[DD-PBE0 on HSE06 geometries] indium gallium zinc oxide InGaZnO₄ (space group P2/m), complex formed by a N dopant on an O site and a Si dopant on a Ga site, Ga and Zn ordered in rows, charge +1, spin 1/2, on the O site with 2 Ga and 2 Zn at a mean 2.03 Å, about C1 symmetry, nucleus: In with 6 O at 2.13 to 2.28 Å, 3.26 Å from the atom with the most spin (remark: the isotropic part lacks core polarization): ¹¹⁵In isotropic hyperfine constant = -13.3 MHz, axial component of the ¹¹⁵In hyperfine tensor, (A∥ − a_iso)/2 = -0.30 MHz
[HSE06 ΔSCF on r2SCAN+rVV10 geometries] hydroxylated α-quartz SiO₂(0001) (9.7 geminal OH/nm²), C atom (in C12H33HfN4; bonded to 3 H and N; 2.3 Å above the adsorbate-free surface's top heavy atom; one of 2 alike) of reacted Hf(NEtMe)4 (turned into C12H33HfN4 (with H from the slab, on O)), areal coverage of 0.70 per square nanometer (remark: not checked against measurements; other products may be lower): carbon 1s core-level shift (CLS) from the C site with 3 H and one N as nearest neighbours in an isolated Hf(NEtMe)4 molecule = 0.07 eV
[r2SCAN+rVV10] CO adsorbed on fluorinated monoclinic HfO2(-111), with 18.3 F per nm², coverage 0.76 per nm², intact (remark: not checked against measurements; the surface is metastable, as it has a lower form): binding energy to the surface (negative if bound) = -0.40 eV
[ωB97M-V with measured sublimation enthalpies] reaction Mo(PhEt)2(g) + 8 HCHO(g) → Mo(s) + 8 C2H2(g) + 8 CO(g) + 10 H2(g), PhEt: ethylbenzene (remark: this method missed its lab check): reaction enthalpy at 298 K = 17.35 eV
[rev-vdW-DF2] inward diffusion of H at the Ru(0001) surface, the most weakly bound atom of an adsorbed layer of 15.7 H atoms/nm² (9 per cell), with the others left on the surface, from its most stable site on the surface to that up to 2.15 Å deep (remark: not checked against measurements): overall barrier height excluding zero-point energy = 0.97 eV, ZPE correction to Ea = 0.02 eV, pre-exp. factor (300 °C) = 9e+12 s⁻¹
[r2SCAN ΔSCF on r2SCAN+rVV10 geometries] bare RuAl(110), N atom (bonded to 2 C and Ti, and to Ru of the surface; one of 2 alike) of intact adsorbed Ti(NMe2)4, coverage 1.00 per nm² (remark: its lab check passed, but had no case like this): EB(N 1s) (EF = 0, calibrated to one experimental line) = 398.50 eV
[HSE] diamond cubic Si (space group Fd3̄m), complex formed by substitutional As and a N interstitial defect, charge-state-specific ground-state geometry (remark: the pair may not be bound): (+2/0) charge transition level above the VBM at -1.5% hydrostatic volume change = 0.180 eV, (+2/0) charge transition level above the VBM at +1.5% hydrostatic volume change = 0.160 eV, charge transition level ε(+2/0) relative to the VBM at -2% biaxial strain in the (001) plane, most favorable defect orientation = 0.213 eV, charge transition level ε(+2/0) relative to the VBM at +2% biaxial strain in the (001) plane, most favorable defect orientation = 0.047 eV, defect level E(+2/0) − Ev in the most stable orientation, uniaxially stressed along [110] to -1% strain = 0.157 eV, defect level E(+2/0) − Ev in the most stable orientation, uniaxially stressed along [110] to +1% strain = 0.123 eV